First-principles data

[r²SCAN] AlTaO₄ (aluminium tantalate) in C2/m, monoclinic: shortest distance from Ta to its first shell of neighbours = 1.811 Å, longest distance from Ta to its first shell of neighbours = 2.276 Å
[PBE+D3(BJ)] Ta2PdS6 in C2/m: shortest distance from Ta to its first shell of neighbours = 2.472 Å, longest distance from Ta to its first shell of neighbours = 2.596 Å
[r²SCAN] C₃Nb₂Ta₃Ti in Cm, monoclinic: shortest distance from Ta to its first shell of neighbours = 2.156 Å, longest distance from Ta to its first shell of neighbours = 2.202 Å
[PBE] Ta2NbN3 in Cm: shortest distance from Ta to its first shell of neighbours = 2.227 Å, longest distance from Ta to its first shell of neighbours = 2.240 Å
[PBE] NbO₁₀TaV₂ in Pm, monoclinic: shortest distance from Ta to its first shell of neighbours = 1.823 Å, longest distance from Ta to its first shell of neighbours = 1.927 Å
[PBEsol] LaO₈ScTa₂ in Cm, monoclinic: shortest distance from Ta to its first shell of neighbours = 1.836 Å, longest distance from Ta to its first shell of neighbours = 2.151 Å
[PBE] NbTaTe₅ in Pm, monoclinic: shortest distance from Ta to its first shell of neighbours = 2.647 Å, longest distance from Ta to its first shell of neighbours = 2.837 Å
[PBEsol] MoTaW₆ in P2/m, monoclinic: shortest distance from Ta to its first shell of neighbours = 2.742 Å, longest distance from Ta to its first shell of neighbours = 2.775 Å
[r²SCAN+D3(BJ)] Hf2ZrTaSe8 in P2/m: shortest distance from Ta to its first shell of neighbours = 2.610 Å, longest distance from Ta to its first shell of neighbours = 2.623 Å